Formula & Symmetry & System & Theory & Result \\
\hline
PtYGe$_{2}$ & Immm & crystal structure from r²SCAN, cell edges a, b, c in order of increasing length & r2SCAN meta-GGA & ballistic conductance per area (across the (001) plane) 0.277 ×10¹⁵ S/m²; ballistic conductance per area (across the (100) plane) 0.344 ×10¹⁵ S/m²; ballistic conductance per area (across the (010) plane) 0.200 ×10¹⁵ S/m²; ballistic conductance per area (across the (110) plane) 0.327 ×10¹⁵ S/m²; ballistic conductance per area (across the (101) plane) 0.346 ×10¹⁵ S/m²; ballistic conductance per area (across the (011) plane) 0.236 ×10¹⁵ S/m² \\
Sn$_{5}$Li$_{2}$ & P4/mbm & geometry optimized at the r²SCAN level & r2SCAN meta-GGA & ballistic conductance per area (across the (001) plane) 0.646 ×10¹⁵ S/m²; ballistic conductance per area (across the (100) plane) 0.696 ×10¹⁵ S/m²; ballistic conductance per area (across the (110) plane) 0.633 ×10¹⁵ S/m²; ballistic conductance per area (across the (101) plane) 0.675 ×10¹⁵ S/m²; ballistic conductance per area (across the (111) plane) 0.699 ×10¹⁵ S/m² \\